DFT results

| Formula | Symmetry | System | Method | Remark | Result |
|---|---|---|---|---|---|
| the Mo2N (fcc metal with ordered N in half of its octahedral holes)(001) / fcc Ir(111) junction | - | listed from the bottom up, matched at 6:17 surface cells, strained by up to 1.6%, each crystal's close-packed rows turned from the last one's by 4° | RPBE | the same calculation in r2SCAN missed its lab check; an idealized interface; a lower structure may exist | Wad (Ir on Mo2N) 2.94 J/m^2 |
| O vacancy holding two H in amorphous In-Ga-Zn oxide (In:Ga:Zn = 3:1:2) | - | - | HSE06 (relaxed in HSE06) | a learned potential made the glass; not checked against measurements; in r2SCAN it would probably ionise first at some sites | lowest single-hop barrier, standard deviation over sites (q = 0, H moves among the metals) 0.28 eV |
| gas-phase reaction AlH2(NMe2) → AlH3 + MeN=CH2 | - | - | transition-state theory on CCSD(T)//PBE0-D3(BJ) | not checked against measurements; the saddle lies below the separated products | log10 of the high-pressure-limit unimolecular rate constant k∞ in s⁻¹ at 200 °C -4.7; log10 of the high-pressure-limit unimolecular rate constant k∞ in s⁻¹ at 300 °C -1.5; log10 of the high-pressure-limit unimolecular rate constant k∞ in s⁻¹ at 400 °C 0.7 |
| α-quartz O2Si | No. 154 | Fe_Si defect, charge -1, spin 5/2, about C2 symmetry, nucleus: O with 2 Si at 1.61 to 1.63 Å, 4.31 Å from the atom with the most spin, mean of 2 alike | r2SCAN on HSE06 geometries | in a test radical the isotropic part was over 25% off the all-electron value | a_iso(¹⁷O) -0.49 MHz; uniaxial hyperfine constant b of the oxygen-17 nucleus (A∥ = a + 2b) -0.30 MHz |